Computed values

[optB88-vdW//rev-vdW-DF2] the reaction Ru(EtCp)(dmpd)* → Ru(EtCp)* + dmpd* on Ru(0001) precovered with 5.0 H per nm², 1.59 nm² cell, dmpd: 2,4-dimethylpentadienyl (remark: the same calculation in rev-vdW-DF2 missed its lab check on clean surfaces' barriers; the search may have missed a lower arrangement of the layer; DFT didn't follow the whole path; the clean surface's value is doubtful): transition-state destabilisation relative to the clean surface, both energies referenced to the gas (positive = less stable) = -0.05 eV